DFT results

rhombohedral Fe₂MoO₆ (R3m) by r²SCAN+U => gain of the lowest order found, collinear or not, over the try's own 12.7 meV per magnetic atom, gain of a non-collinear order with the crystal held 18.0 meV per magnetic atom, angle between the nearest spins that lie on no one line 120 °, gain of a non-collinear order over the lowest collinear one 12.7 meV per magnetic atom, gain of a non-coplanar order over the lowest flat or collinear one 0.0 meV per magnetic atom, lead of the lowest order, collinear or not, over parallel spins 209 meV per magnetic atom
monoclinic FeRuTcO₆ (C2) by r²SCAN+U => gain of the lowest order found, collinear or not, over the try's own 0.0 meV per magnetic atom, gain of a non-collinear order with the crystal held 0.0 meV per magnetic atom, gain of a non-collinear order over the lowest collinear one 0.0 meV per magnetic atom, gain of a non-coplanar order over the lowest flat or collinear one 0.0 meV per magnetic atom, lead of the lowest order, collinear or not, over parallel spins 0.0 meV per magnetic atom, magnetisation with spins free to turn 0.62 T